{"formula": "Ca3N3V", "sg": "Cmcm", "case": "(001)-oriented surface, terminated by Ca3N3V over Ca3N3V, from the bulk band edges", "xc": "HSE06", "ionization potential [eV]": 3.75}
{"formula": "OZn", "case": "Cu–Li defect pair (Cu_{Zn}–Li_{Zn})", "xc": "r2SCAN", "transition level above valence band (0/-1) [eV]": 0.44}
{"formula": "Si4Ta3Ti3", "sg": "Amm2", "case": "(001)-oriented surface, terminated by half a layer of Si over Ti2Si2", "xc": "r2SCAN", "work function [eV]": 4.84}
{"formula": "Bi3ScO6", "sg": "R-3", "case": "Bi vacancy, in the growth that favours it most", "xc": "r²SCAN with HSE06 band edges", "formation energy with Fermi level at valence band top (charge +2) [eV]": 1.76, "formation energy with Fermi level at valence band top (charge -3) [eV]": 5.67}
{"formula": "Ag6O8SeSi", "sg": "I41/amd", "case": "neutral Se-site vacancy (V_{Se}), Se-rich", "xc": "r2SCAN", "unrelaxed formation energy [eV]": 10.36}
{"formula": "NaZnP", "sg": "P4/nmm", "case": "Mg on Na's site", "xc": "r²SCAN with HSE06 band edges", "transition level above valence band (+1/0) [eV]": 1.75, "transition level below conduction band (+1/0) [eV]": 0.02}
{"formula": "As2GeK2", "sg": "Ibam", "case": "substitutional C on the As site (C_{As})", "xc": "r²SCAN+rVV10 with HSE06 band edges", "emission width at 300 K (hole capture at charge -1) [eV]": 0.31}
{"formula": "CuLaOS", "sg": "P4/nmm", "case": "substitutional F on the S site (F_{S})", "xc": "r²SCAN with HSE06 band edges", "transition level above valence band (+1/-1) [eV]": 1.47, "transition level below conduction band (+1/-1) [eV]": 1.42}
{"formula": "C2SiTa3", "sg": "P63/mmc", "case": "(10-10)-oriented surface, terminated by 0.5 Si (out of TaSi) over Ta (out of TaC), C (out of TaC), TaSi0.5 (out of TaSi) and TaC", "xc": "r2SCAN", "outer atoms move out from slab middle (Si) [Å]": 0.00}
{"formula": "LaNiRuB2", "sg": "I-4m2", "case": "(001) surface, ending in half a plane of La over B", "xc": "r2SCAN", "work function [eV]": 1.75}
{"formula": "AlIn3P4", "sg": "P-43m", "case": "substitutional Si on the Al site (Si_{Al})", "xc": "r²SCAN with HSE06 band edges", "transition level above valence band (+1/0) [eV]": 1.99, "transition level below conduction band (+1/0) [eV]": 0.02}
{"formula": "CuSO4", "sg": "P21/m", "xc": "HSE06", "computed layer band gap [eV]": 4.02}
{"formula": "Ag2AlInO4", "sg": "P-3m1", "case": "Al-site vacancy (V_{Al})", "xc": "r²SCAN with HSE06 band edges", "remark": "further charges may be stable", "unpaired electrons (charge +1)": 0.00, "unpaired electrons (charge -1)": 0.00, "unpaired electrons (charge -2)": 1, "unpaired electrons (charge -3)": 0.00}
{"formula": "cubic F3NiRb", "case": "(110)-oriented surface, terminated by half a layer of F over RbNiF", "xc": "r²SCAN+U", "outer atoms move out from slab middle (F) [Å]": -0.17}
{"formula": "molybdenite (MoS2)", "sg": "P63/mmc", "case": "substitutional Cu on the Mo site (Cu_{Mo})", "xc": "HSE06", "zero phonon line (hole capture at charge -2) [eV]": 1.11, "relaxation energy (hole capture at charge -2) [eV]": 0.04, "emission peak if radiative (hole capture at charge -2) [eV]": 1.07, "emission width at 300 K (hole capture at charge -2) [eV]": 0.11}
{"formula": "monoclinic O2Zr", "sg": "P21/c", "case": "Cl–Ga defect pair (Cl_{O}–Ga_{Zr})", "xc": "HSE06", "transition level above valence band (0/-2) [eV]": 4.99, "transition level below conduction band (0/-2) [eV]": 0.22}